First-principles data

We ran r²SCAN on FrNa2S4Sb(100) surface in I-42m (11.0-Å-thick slab) and found that its electron affinity χ is 3.37 eV. We ran HISS+SOC on a (010) slab of CaLaAgTe3 (calcium lanthanum silver telluride) in P21/m (10.8-Å-thick slab) and found that its electron affinity χ is 3.80 eV. We ran HSE on the (11-20) surface of MgBiO3 in R-3 (8.4 Å film) and found that its electron affinity χ is 4.51 eV. We ran optPBE-vdW on GeSi2(110) surface in I41/amd (9.6 Å layer with hydrogen surface passivation) and found that its electron affinity χ is 3.75 eV.